Calculations on Ga5PAsSb3 (space group R3m) with HSE06 yield a computed energy band gap of 0.00 eV.